Simulation summary

Calculations on cubic NiTa3 (No. 223) (on the lattice of Ta3Pd) with WC yield a magnetization M of 0.00 μB per atom. With DFT-HSE06, we obtain for tetragonal AlGa4InNi6 (No. 139) a ΔE_f of -0.43 eV per atom. Calculations on orthorhombic O4SiSn (No. 65) (+1% biaxial strain in the (010) plane) with WC yield a strain energy of 4.387 meV per atom and a ⟨σ_∥⟩ (tension positive) of 6.721 GPa. With optB88-vdW, we obtain for tetragonal CdHf2Zn (No. 123) a ΔE_f of -0.11 eV per atom. With DFT-PBEsol, we obtain for rhombohedral Se3Sn4Te (No. 166) (-0.75% biaxial strain in the (0001) plane) a cell volume per atom of 27.2 Å³/atom. Calculations on rhombohedral Ge2IrSr (No. 166) (+2.25% biaxial strain in the (0001) plane) with PET-OMAD-S (machine-learned potential) yield a strain energy of 14.58 meV per atom and a ⟨σ_∥⟩ (tension positive) of 4.941 GPa. Calculations on rhombohedral Se2SnSr (No. 166) with DFT-PBEsol yield a min. optical phonon freq. at Γ (imag. as negative) of 58.11 cm^-1. With SG4, we obtain for Cs2Li3At5 (C2/m) a direction-averaged hole mass m_h (harmonic mean) of 0.755 m_0. Calculations on La2Y2PSbBi2 (P2/m) with HISS yield a calculated electronic band gap of 0.00 eV. Calculations on Ta3NbCr8 (P-4m2) with r2SCAN-L yield a density of states within about 0.4 eV of the Fermi energy of 1.059 states/eV per atom. Calculations on tetragonal CdO4Zn3 (No. 115) with DFT-PBEsol yield a ΔE_f of -1.33 eV per atom. With DD-r2SCANH, we obtain for Sr2Hf3S8 (C2/m) (at 6 GPa) a calculated electronic band gap of 2.82 eV. With PET-MAD-S 1.6+D3(BJ) (machine-learned potential), we obtain for AlClBr2 (P1) a ΔE_f of -1.59 eV per atom. Calculations on tetragonal CdCl3Cs2I (No. 107) with DFT (LDA) yield a ΔE_f of -1.77 eV per atom. With DFT (LDA), we obtain for Sb2OSe2 (C2/m) a cell volume per atom of 22.8 Å³/atom. With DFT-HSE06, we obtain for cubic BRu6Ti2 (No. 225) (remark: without LO-TO splitting) a top zone-centre optical mode of 646 cm^-1. Calculations on orthorhombic GaLiSTe (No. 24) with r2SCAN+D3(BJ)-ATM (remark: doubtful) yield an electron band mass of 0.43 m_0. Calculations on orthorhombic AlNSc3 (No. 65) with DFT-HSE06 yield a ΔE_f of -1.10 eV per atom. Calculations on Ta3CrRu4 (Im-3m) (on the lattice of V3CrRu4) with DFT-PBEsol yield a ⟨d_NN⟩ of 2.571 angstrom and a mean distance between the tantalum site and the 8 closest atoms of 2.571 angstrom. With DFT-HSE06, we obtain for tetragonal MgN2Sc2Y4Zn (No. 139) a ΔE_f of -0.89 eV per atom. Calculations on Ti2N2O (Cmc21) with DFT-PBEsol yield an electron band mass of 0.92 m_0. With HISS, we obtain for 1T-Se2V (+4.5% shear strain between [1-100] and [11-20]) (remark: doubtful: the cells may be in different spin or electronic states, so their differences needn't come from the stated change) a highest spin moment of any atom of 1.514 μB. With DFT-r2SCAN, we obtain for cubic AsTa3 (No. 223) a density of states within about 0.2 eV of the Fermi energy of 0.410 states/eV per atom. Calculations on hexagonal LaPdTe (No. 187) with r2SCAN+rVV10 yield a cell volume per atom of 25.2 Å³/atom.